Computed values

According to PBEsol, YMoW3Cu3O12 (R-3) has a calculated band gap of 0.00 eV. According to HSE06, the (110) surface plane of C₅HfTa₃W (I4mm, no. 107) (6.7 Å thin film) has a calculated band gap of 0.00 eV. According to PBEsol, the (110) surface plane of O₇P₂Sr₂ (C2/m, no. 12) (17.0 Å thin film) has a calculated band gap of 4.37 eV. According to HISS, the (100) surface plane of NV₈ (P4₂/mnm, no. 136) (4.3 Å thin film) has a calculated band gap of 0.00 eV.